Computed values

Within r²SCAN on r²SCAN+rVV10 geometries, a surface W atom (bonded to H and 10 W, and to C of the adsorbate; level with the adsorbate-free surface's top heavy atom; one of 2 alike) beside reacted SiMe2(NMe2)2 (split into C5H15N2Si (on W) and CH3 (on W)) on bare W(110) surface (surface coverage 0.88 nm⁻²) (remark: other products may be lower) is found to have a Bader charge on W in the ground state of 0.12 e and a Bader charge on core-ionised W, counting the hole's positive charge of -0.46 e.